orthorhombic CuAl in Pnma, (021) surface plane | r2SCAN | surface energy σ: 1.14 J/m²
orthorhombic RbAcSiO4 in Pnma, (111) surface plane | r2SCAN | surface energy σ: 0.83 J/m²
Ba2Ca3Si2N6 in C2/c, (11-1) surface | r2SCAN | surface energy σ: 0.90 J/m²
triclinic AgHgI2 in P-1, (102) surface plane | r2SCAN+rVV10 | surface energy σ: 0.21 J/m²